First-principles data

Task: estimate the transition-state theory on rev-vdW-DF2//r²SCAN+rVV10 result for the etch step (*Si)SiCl3 → *SiCl + SiCl2(g) (SiCl2 leaving; once the site has reacted with 2 Cl2) on Cl-covered Si₀.₅Ge₀.₅(100) surface (2×1, 1 Cl on each dimer atom) (the Si atom with initial neighbours Cl 2.05 Å, Cl 2.05 Å, Cl 2.06 Å, Si 2.46 Å, cleaving both its 2.06 Å and its 2.46 Å bond, 1.22 nm² slab cell) (remark: r2SCAN+rVV10 missed its lab check on barriers; includes the strain of a crowded layer; one random arrangement of the alloy; the products lie above the transition state).
Answer: barrier-crossing rate constant at 25 °C, expressed as log10(k/s⁻¹) 3.0, barrier-crossing rate constant at 250 °C, expressed as log10(k/s⁻¹) 7.3 and barrier-crossing rate constant at 600 °C, expressed as log10(k/s⁻¹) 9.7

Q: What does transition-state theory on rev-vdW-DF2//r²SCAN+rVV10 give for the etch step (*Ge)SiH(OH)2 + HF(g) + H2O(g) → *GeH + H2O(g) + SiHF(OH)2(g) (HF breaking the last Si-Ge back bond, with H2O as the proton's relay) on Ge(111) with a single hydrogen atom chemisorbed on each first-layer germanium atom (A_cell = 1.25 nm²) (remark: r2SCAN+rVV10 missed its lab check on barriers)?
A: The base-10 logarithm of the first-order rate constant in s⁻¹ for reaction of the adsorbed reactant at 25 °C is -4.3, the base-10 logarithm of the first-order rate constant in s⁻¹ for reaction of the adsorbed reactant at 250 °C is 2.3 and the base-10 logarithm of the first-order rate constant in s⁻¹ for reaction of the adsorbed reactant at 600 °C is 5.8.

Q: What does transition-state theory on rev-vdW-DF2//r²SCAN+rVV10 give for the reaction C2H5* + H* → C2H6(g) (recombinative desorption) at two bonded surface atoms (In-C2H5 and N-H) on otherwise clean InN(11-20) (1.40 nm² cell) (remark: r2SCAN+rVV10 missed its lab check on barriers)?
A: The log10[k(400 °C)/s⁻¹] is 0.3, the log10[k(550 °C)/s⁻¹] is 2.6 and the log10[k(700 °C)/s⁻¹] is 4.1.

Task: estimate the transition-state theory on ωB97M-V//r²SCAN+rVV10 result for the ligand transfer F* + BCl3 → Cl* + BFCl2, which hands Cl to a top Cd atom (originally bonded to 7 F) on (111) CdF₂ (1.50 nm² slab cell) (remark: r2SCAN+rVV10 missed its lab check on barriers; a barrierless path may exist; the saddle may be that of another motion).
Answer: log10 of the first-order rate constant in s⁻¹ for reaction of the adsorbed reactant at 150 °C 10.6, log10 of the first-order rate constant in s⁻¹ for reaction of the adsorbed reactant at 250 °C 11.0 and log10 of the first-order rate constant in s⁻¹ for reaction of the adsorbed reactant at 350 °C 11.3

Task: estimate the transition-state theory on HSE06-D3(BJ)//r²SCAN+rVV10 with a CCSD(T) cluster correction result for the etch step (*N)2(*NH)SiF + HF(g) + HF(g) → (*N)(*NH)SiF2 + *NH + HF(g) (HF breaking the Si-N back bond (to *N), with a second HF as the proton's relay) on β-Si₃N₄(0001) (F: 6.0 nm⁻², NH: 6.0 nm⁻²) (A_cell = 1.50 nm²) (remark: r2SCAN+rVV10 missed its lab check on barriers; the saddle may be that of another motion; this method's largest rise lies between other states).
Answer: base-10 logarithm of the first-order rate constant in s⁻¹ for reaction of the adsorbed reactant at 25 °C -5.8, base-10 logarithm of the first-order rate constant in s⁻¹ for reaction of the adsorbed reactant at 250 °C 1.6 and base-10 logarithm of the first-order rate constant in s⁻¹ for reaction of the adsorbed reactant at 600 °C 5.5

Q: What does transition-state theory on RPBE//r²SCAN+rVV10 give for the reaction O-H* + O-Ta(NtBu)(NMe2)2* → (O)2Ta(NtBu)(NMe2)* + HNMe2 (later ligand exchange; following O-H* + Ta(NtBu)(NMe2)3 → O-Ta(NtBu)(NMe2)2* + HNMe2; the grafted Ta is bonded to one O of the surface) on amorphous SiO2 with 4.1 OH per nm² (1.45 nm² cell) (remark: r2SCAN+rVV10 missed its lab check on barriers; may be largely strain; one patch of a glass that a learned potential made)?
A: The lg(k/s⁻¹) for passage through the transition state at 100 °C is 8.9, the lg(k/s⁻¹) for passage through the transition state at 200 °C is 9.5, the lg(k/s⁻¹) for passage through the transition state at 300 °C is 9.9 and the lg(k/s⁻¹) for passage through the transition state at 400 °C is 10.2.

Task: estimate the transition-state theory on r²SCAN+rVV10 result for the reaction O-AlMe2* + H2O → O-AlMe(OH)* + CH4 (co-reactant's ligand exchange; following O-H* + AlMe3 → O-AlMe2* + CH4; the grafted Al is bonded to two O and one OH of the surface) on hydroxylated monoclinic HfO2(001), with 7.6 bridging OH per nm² (1.06 nm² cell) (remark: this method missed its lab check on barriers; the barrier may be largely the molecule's release from another site).
Answer: log10 of the first-order rate constant in s⁻¹ for barrier crossing from the adsorbed state at 400 °C 5.3

Q: What does transition-state theory on HSE06-D3(BJ)//r²SCAN+rVV10 give for the reaction Si3H8(g) → SiH(SiH3)2* + H* (dissociative adsorption) at two neighbouring atoms of a step's edge (bare Si and bare Si) on otherwise H-covered Si(001)-2×1 with unrebonded SB steps (4.73 nm² cell) (remark: r2SCAN+rVV10 missed its lab check on barriers; a spin crossing wasn't calculated; its electronic state is in doubt)?
A: The log₁₀ of the first-order rate constant for reaction from the adsorbed state, in s⁻¹, at 800 °C is 10.9 and the log₁₀ of the first-order rate constant for reaction from the adsorbed state, in s⁻¹, at 1000 °C is 11.3.

Task: estimate the transition-state theory on r²SCAN+rVV10 result for the reaction O-H* + Si2Cl6 → O-Si(SiCl3)Cl2* + HCl (first ligand exchange; SiCl3 = trichlorosilyl) on hydroxylated α-Al₂O₃(0001) surface with 5.1 nm⁻² terminal and 5.1 nm⁻² bridging OH (A_cell = 1.37 nm²) (remark: this method missed its lab check on barriers; a higher saddle may lie on the way).
Answer: log10 of the first-order rate constant in s⁻¹ for barrier crossing from the adsorbed state at 300 °C 10.3 and log10 of the first-order rate constant in s⁻¹ for barrier crossing from the adsorbed state at 400 °C 10.5

Q: What does transition-state theory on r²SCAN+rVV10 give for the reaction W(CO)5* → W(CO)4* + CO* (further dissociation; following W(CO)6 → W(CO)5* + CO*; the grafted W is bonded to four Cu of the surface) on clean (111) surface of Cu (in-plane supercell area 0.88 nm²) (remark: not checked against measurements)?
A: The log10[k(100 °C)/s⁻¹] is 3.5, the log10[k(200 °C)/s⁻¹] is 5.5, the log10[k(300 °C)/s⁻¹] is 6.8 and the log10[k(400 °C)/s⁻¹] is 7.7.

Q: What does transition-state theory on HSE06-D3(BJ)//r²SCAN+rVV10 with a CCSD(T) cluster correction give for the reaction SiH2Cl* + H* → SiH2* + HCl(g) (elimination from an adsorbed fragment; the group's Cl leaves with the other site's H) at two bonded surface atoms (Si-SiH2Cl and C-H) on otherwise H-terminated 4H-SiC(112̄0) (A_cell = 1.07 nm²) (remark: not checked against measurements; the reference surface relaxed to a lower form)?
A: The lg(k/s⁻¹) for passage through the transition state at 1100 °C is -0.4, the lg(k/s⁻¹) for passage through the transition state at 1350 °C is 1.7 and the lg(k/s⁻¹) for passage through the transition state at 1600 °C is 3.3.

Task: estimate the transition-state theory on rev-vdW-DF2//r²SCAN+rVV10 result for the etch step (*N)(*O)2SiF + HF(g) + H2O(g) → (*N)(*O)SiF2 + *OH + H2O(g) (HF breaking the Si-O back bond, with H2O as the proton's relay) on amorphous Si2N2O with 1.7 NH2, 3.4 OH and 3.4 NH per nm² (at the Si that starts bonded to F at 1.59, O at 1.62, O at 1.62 and N at 1.70 Å, whose 1.62 Å bond breaks, 1.18 nm² cell) (remark: r2SCAN+rVV10 missed its lab check on barriers; a higher saddle may lie on the way; a lower path may exist; its edge-sharing tetrahedra may be unusually reactive; one patch of a glass that a learned potential made; one site of one small amorphous model; the surface is metastable, as it has a lower form).
Answer: base-10 logarithm of the first-order rate constant in s⁻¹ for reaction of the adsorbed reactant at 25 °C -22.4, base-10 logarithm of the first-order rate constant in s⁻¹ for reaction of the adsorbed reactant at 250 °C -7.8 and base-10 logarithm of the first-order rate constant in s⁻¹ for reaction of the adsorbed reactant at 600 °C -0.1